First-principles data

- WMoSe4, 2D slab, +2.4% uniaxial strain in its plane, at right angles to a shortest lattice vector: HSE06 ionization energy 5.65 eV